Simulation summary

compound	theory	result
H3CO–Si–Si(O)–SH surface dimer under +1% strain	PBE	destabilization energy from strain and crowding 0.94 eV per dimer; IE 4.55 eV
H2N–Si–CH2–Si–CCH surface dimer	PBE	destabilization energy from strain and crowding 0.68 eV per dimer
F–Si–Si–Cl dimers at +1% strain	PBE	destabilization energy from strain and crowding 0.21 eV per dimer
H2N–Si–S–Si(O)–OH surface dimer under +1% strain	PBE	destabilization energy from strain and crowding 0.70 eV per dimer; IE 4.40 eV
NC-Si-O-Si-CN surface dimer (ε = +0.5%)	PBE	destabilization energy from strain and crowding 0.97 eV per dimer; IE 8.29 eV
surface of H3CO–Si–Si(O)–H dimers strained by +1%	PBE	destabilization energy from strain and crowding 1.15 eV per dimer
H3C–Si(NH)–CH2–Si–OCH3 dimer on a +1.5% strained surface	PBE	destabilization energy from strain and crowding 1.70 eV per dimer; IE 3.25 eV
HO–Si(O)(O)–Si–NH2 surface dimer under −0.5% strain	PBE	destabilization energy from strain and crowding 0.53 eV per dimer; IE 4.21 eV